(101)-oriented alpha-cristobalite SiO$_2$ with 4.9 Q3 Si-OH surface sites per nm², band of the torsion of OH bonded to Hf (one mode per cell) at the reacting site before the step Hf-O-H* + InMe3 → Hf-O-InMe2* + CH4 (earlier: HfCl4 binds at O-H and loses Cl as HCl, then H2O replaces the grafted group's Cl with OH, releasing HCl (three times)), supercell cross-section 1.6 nm²
functional: DFT (PBEsol)
remark: not checked against measurements; less sure, as it couples to atoms that were held
out-of-plane IR intensity per cell: 12 km/mol